DFT results

[r²SCAN] V₂InK₃O₈ [P3̄m1]: in-plane (ab) electron effective mass = 4.0 m_0
[r²SCAN+rVV10] Tl3NdEr2S6 [C2/m]: electron effective mass at 3° from the normal to the ab plane = 0.93 m_0, me* perpendicular to that axis = 1.2 m_0
[r²SCAN+rVV10] PuCdKBr₆ [P3̄1c]: in-plane (ab) electron effective mass = 48 m_0
[r²SCAN+U+rVV10] Ni(PF6)2 [P-1]: me* at 19° from the (010) plane normal = 7.1 m_0, electron m* at 7° relative to the a axis = 16 m_0